Simulation summary

Measurements on O3SrTi (cubic perovskite) find a smallest direct gap of 3.75 eV (Γ-Γ). At the HSE06 level, O3SrTi [P4mm, tetragonal] shows a theoretical direct band gap of 3.804 eV.

According to LDA, NbO8RuW2 [Cmmm, orthorhombic] (remark: doubtful) has a DOS within ~0.4 eV of EF of 0.328 states/eV per atom.